Calculations on MgTa$_{4}$N$_{3}$ (#166) (partner: GaN(10-10)) with r2SCAN yield an adhesion energy per unit area on GaN(10$\bar{1}$0) from r2SCAN DFT of 2.10 J/m2 and a wetting ratio on GaN(10$\bar{1}$0) (r2SCAN) of 0.52.